Calculated properties

- Cu4UO5 (space group I4/m): r2SCAN+D4 (remark: doubtful) harmonic average of the effective mass of holes over crystal directions 2.495 mₑ